{"formula": "Au3Ba2", "sg": "R-3m, no. 166", "xc": "GGA-PBEsol", "remark": "without LO-TO splitting", "highest optical phonon frequency at Γ [1/cm]": 119}
{"formula": "Zr2Cu2Si2AsP", "sg": "P4mm", "xc": "r2SCAN+SOC", "electronic density of states near the Fermi level (within about 0.4 eV) [states/eV per atom]": 0.181}
{"formula": "NbPd2Al3", "sg": "P4/mmm", "case": "(101) surface, 14.1 Å film", "xc": "GGA-PBEsol", "work function φ [eV]": 4.50}
{"formula": "rock-salt SnTe", "sg": "Fm-3m, no. 225", "case": "Fe substitutional on Sn (FeSn), 1 of 16 replaced", "xc": "N12", "remark": "doubtful: it includes the strain energy of another functional's geometry", "energy of substitution [eV]": 1.96}